| formula | case | theory | remark | result |
|---|---|---|---|---|
| a-In-Zn-O (cation ratio In:Zn = 5:1) | O atom (neighbours In at 2.17 Å (which has 6 O), In at 2.19 Å (5 O), In at 2.25 Å (5 O), In at 2.41 Å (6 O); 1.79 Å from the defect) at an O vacancy (charge +2; the missing O was bonded to 4 In; nearest metals In at 2.1 Å, In at 2.2 Å, In at 2.3 Å, In at 2.3 Å and In at 3.4 Å), broadened by 1 eV, energy scale aligned to the experimental peak of ZnO | r²SCAN with half a core hole | such values missed their lab check; a learned potential made the glass; includes a lasting rearrangement of the glass | onset of the O K-edge absorption (where the cross-section reaches 0.25 Mb) 531.13 eV; centroid of the O K-edge absorption (over 528 to 548 eV) 537.69 eV; peak energy of the O K-edge absorption (1st of 3 peaks) 533.2 eV; peak energy of the O K-edge absorption (2nd of 3 peaks) 536.9 eV; peak energy of the O K-edge absorption (3rd of 3 peaks) 545.8 eV |
| amorphous In-Ga-Zn oxide (In:Ga:Zn = 2:1:3) | O atom (neighbours Zn at 1.95 Å (which has 4 O), Zn at 1.96 Å (4 O), Ga at 1.98 Å (5 O), Zn at 2.09 Å (5 O)), defect-free, quenched sample 7, 1 eV broadening, energy scale calibrated to ZnO's measured peak | r²SCAN with a full core hole | such values missed their lab check; a learned potential made the glass | onset of the O K-edge absorption (where the cross-section reaches 0.25 Mb) 531.83 eV; centroid of the O K-edge absorption (over 528 to 548 eV) 538.79 eV; peak energy of the O K-edge absorption (1st of 6 peaks) 533.3 eV; peak energy of the O K-edge absorption (2nd of 6 peaks) 535.1 eV; peak energy of the O K-edge absorption (3rd of 6 peaks) 536.5 eV; peak energy of the O K-edge absorption (4th of 6 peaks) 538.5 eV |
| a-In–Ga–Zn–O with cation ratio In:Ga:Zn = 2:3:1 | O atom (neighbours Ga at 1.83 Å (which has 4 O), In at 2.12 Å (4 O), In at 2.13 Å (4 O); 2.69 Å from the defect) at an O vacancy (charge 0; the missing O was bonded to 3 In; nearest metals In at 1.4 Å, In at 2.1 Å, In at 2.2 Å, Ga at 3.1 Å and Zn at 3.3 Å), broadened by 1 eV, energy scale aligned to the experimental peak of ZnO | r²SCAN with a full core hole | such values missed their lab check; a learned potential made the glass | onset of the O K-edge absorption (where the cross-section reaches 0.25 Mb) 531.23 eV; centroid of the O K-edge absorption (over 528 to 548 eV) 538.35 eV; peak energy of the O K-edge absorption (1st of 4 peaks) 531.9 eV; peak energy of the O K-edge absorption (2nd of 4 peaks) 534.7 eV; peak energy of the O K-edge absorption (3rd of 4 peaks) 536.4 eV; peak energy of the O K-edge absorption (4th of 4 peaks) 543.8 eV |
| a-InGaZnO4 at a low density of 5.24 g/cm³ | O atom (neighbours Ga at 1.83 Å (which has 4 O), Zn at 1.92 Å (3 O), Zn at 2.04 Å (4 O)), non-defective cell, melt-quench realization 6, spectrum broadened by 1 eV, photon energies calibrated using the experimental ZnO peak | r²SCAN with a full core hole | such values missed their lab check; a learned potential made the glass | onset of the O K-edge absorption (where the cross-section reaches 0.25 Mb) 532.03 eV; centroid of the O K-edge absorption (over 528 to 548 eV) 538.73 eV; peak energy of the O K-edge absorption (1st of 3 peaks) 534.1 eV; peak energy of the O K-edge absorption (2nd of 3 peaks) 542.3 eV; peak energy of the O K-edge absorption (3rd of 3 peaks) 545.7 eV |